First-principles data

Si(100)-2×1:H, with a single H on every dimer atom, reaction Ru(acac)2(CO)2 → RuC12H14O6* (in which the surface's Si-Si bond parts; Ru(acac)2(CO)2 = bis(acetylacetonato)dicarbonylruthenium), in-plane cell area 2.36 nm²; r2SCAN+rVV10; length of the new C-Si bond in the product 1.93 Å; length of the new O-Si bond in the product 1.67 Å